crystal, symmetry, system, functional, result
orthorhombic Pt2B, Fddd, "neutral hydrogen interstitial, 24 atoms per supercell", HSE06, density of electronic states g(E) within roughly 0.4 eV on either side of the Fermi level 0.208 states/eV per atom
orthorhombic Ca2Ni2GaC, Immm, -, r²SCAN, density of electronic states g(E) within roughly 0.2 eV on either side of the Fermi level 0.411 states/eV per atom